DFT results

| Formula | Symmetry | System | Functional | Remark | net magnetic moment μ [μB per atom] |
|---|---|---|---|---|---|
| Mn2CoCuSb2 | P-4m2 | under biaxial strain of -1.5% in the (100) plane | DFT (PBEsol) | - | 1.33 |
| CeRhIn5 | P4/mmm | - | DFT (PBE) | - | 0.12 |
| Ru3MnO8 | C2/m | - | DFT (PBEsol) | - | 0.15 |
| MnFePt2 | I-4m2 | -1.5% uniaxial strain along [001], other dimensions held | RPBE | - | 0.13 |
| YbReMnSb2 | P3m1 | at a pressure of 1 GPa | MS2 | 4f moments left out | 0.60 |
| Fe5Pt2Ni4Ag | Pmm2 | +0.75% [010]/[001] shear strain | TPSS | - | 1.41 |
| MgCo2O3 | P3m1 | - | LDA+U | not the ground state | 1.00 |
| manganese monotelluride (MnTe) | P63/mmc | under biaxial strain of -1% in the (0001) plane | AM05 | - | 0.00 |
| Mn2ZnCoGe2 | P-6m2 | - | DFT (PBEsol) | - | 0.91 |
| MoFe2B4 | Immm | - | DFT-LDA | - | 0.18 |
| FeNiBr4 | - | sheet | DFT (PBEsol) | doubtful | 1.00 |
| Cr2SeTe | P4mm | +2.4% [100] uniaxial strain, lateral dimensions fixed | DFT (PBEsol) | - | 0.19 |
| cubic perovskite potassium trifluorocobaltate(II) | - | with the lattice vectors of KCrF3 | DFT (PBEsol) | - | 0.60 |
| Rb2CuV2O7 | Cc | - | PBE+U | - | 0.00 |
| KCu3VS4 | P-43m | - | HSEsol | - | 0.11 |
| SbVSe4 | - | free-standing 2D crystal, uniaxially strained in-plane by +1.6%, normal to a shortest lattice vector | DFT (PBEsol) | - | 0.05 |
| MnSiCO | Cm | +1.5% biaxial strain in the (001) plane, other dimensions held | DFT (PBE) | - | 0.00 |
| Co3Ga2Sn2 | Cm | - | DFT-LDA | - | 0.22 |
| Hf2TiCrN4 | P2/m | -1.5% biaxial strain in the (100) plane | DFT (PBE) | - | 0.14 |
| Fe2PtNi | R-3m | - | DFT (r2SCAN) | - | 1.71 |
| Hf4Cr3N7 | C2/m | - | DFT (r2SCAN) | - | 0.58 |
| Ni2RhCo | Fm-3m | - | DFT (PBE) | - | 0.93 |
| Cr4Pb2O9F2 | C2/m | - | DFT (r2SCAN) | - | 0.47 |
| Na4FeB2O6 | Pnnm | - | PBE+U | - | 0.31 |